First-principles data

Task: estimate the r²SCAN result for Nb₁₁W₅ [Pm-3m].
Answer: cell volume per atom 17.2 Å³ per atom

Task: estimate the HSE06 result for SmScSe₃ [Pnma].
Answer: cell volume per atom 24.8 Å³ per atom